Simulation summary

## Au2 Bi3 Sr1 in C2/m
r2SCAN+rVV10 results
closest Au–Au contact distance: 2.83 Å
shortest Au–Bi distance: 2.91 Å
shortest Sr–Au distance: 3.14 Å

## Ag1 O12 Pu3 Rb2 in R3̄m
r2SCAN+U results
shortest Pu–O distance: 1.81 Å
shortest Ag–O distance: 2.43 Å
shortest Rb–O distance: 3.06 Å

## Mn3 Sc2 W1 in C2/m
r²SCAN results
shortest W–Mn distance: 2.57 Å
closest Mn–Mn contact distance: 2.61 Å
shortest Sc–Mn distance: 3.02 Å

## HfMo2Al2 in P4/mbm
r²SCAN results
closest Al–Al contact distance: 2.45 Å
shortest Mo–Al distance: 2.61 Å
shortest Hf–Al distance: 2.74 Å

## Mo1 Nb4 S10 in R3m
r2SCAN+rVV10 results
shortest Mo–S distance: 2.44 Å
shortest Nb–S distance: 2.47 Å

## As3 Be4 Fr1 in P4/mmm
r²SCAN results
shortest Be–As distance: 2.26 Å
shortest Fr–As distance: 3.76 Å

## C1 Ca2 Cl2 N2 in C2/m
r²SCAN results
shortest C–N distance: 1.23 Å
shortest Ca–N distance: 2.45 Å
shortest Ca–Cl distance: 2.86 Å

## Cl6 K2 Na1 Np1 in P2₁/c
r2SCAN+rVV10 results
shortest Np–Cl distance: 2.73 Å
shortest Na–Cl distance: 2.74 Å
shortest K–Cl distance: 3.10 Å